Calculated properties

* half-Heusler ScPdSb: r2SCAN mean atomic volume 21.3 Å³ per atom
* SrPdZn [P6_3/mmc]: r2SCAN mean atomic volume 23.9 Å³ per atom
* YMn6Sn4Ge2 [P6/mmm]: r2SCAN mean atomic volume 17.9 Å³ per atom
* MgCo4Ga3 [R-3m]: r2SCAN mean atomic volume 12.1 Å³ per atom
* CaBi3S6 [P2_1/m]: r2SCAN+rVV10 mean atomic volume 25.1 Å³ per atom
* Sc2CoRh5B2 [P4/mbm]: r2SCAN mean atomic volume 13.0 Å³ per atom
* Co3Ir [Pnma]: r2SCAN mean atomic volume 11.8 Å³ per atom
* Pd8Ge2Si [C2/m]: r2SCAN mean atomic volume 14.9 Å³ per atom
* SrPdBr5 [C2/c]: r2SCAN+rVV10 mean atomic volume 30.9 Å³ per atom
* Sr2CoPdO5 [Cmc2_1]: r2SCAN+U mean atomic volume 13.0 Å³ per atom
* VMnGaC [P-3m1]: r2SCAN mean atomic volume 11.6 Å³ per atom
* Cu2MnSe4 [Imma]: r2SCAN mean atomic volume 19.8 Å³ per atom
* Rb2MgP2Se6 [P21/c]: r2SCAN+rVV10 mean atomic volume 28.6 Å³ per atom
* Rb3Na2ScF9 [P-3m1]: r2SCAN mean atomic volume 16.1 Å³ per atom
* VNi2Pt2 [C2/m]: r2SCAN mean atomic volume 12.9 Å³ per atom
* CsKRuO4 [P2_1/m]: r2SCAN mean atomic volume 20.1 Å³ per atom
* LaGeN2 [C2/c]: r2SCAN mean atomic volume 16.0 Å³ per atom
* SrMg2Au2 [P4/mmm]: r2SCAN mean atomic volume 23.7 Å³ per atom
* Fe5Pd6Au [Immm]: r2SCAN mean atomic volume 14.2 Å³ per atom
* HoSbO4 [P2_1/c]: r2SCAN mean atomic volume 12.3 Å³ per atom
* Sc13Mg2 [P-1]: r2SCAN mean atomic volume 24.6 Å³ per atom
* TiCu4ZnAl2 [I41/amd]: r2SCAN mean atomic volume 13.1 Å³ per atom
* Mn3In2F8 [C2/m]: r2SCAN+U+rVV10 mean atomic volume 17.8 Å³ per atom
* MgGaRhO4 [P4_122]: r2SCAN mean atomic volume 10.4 Å³ per atom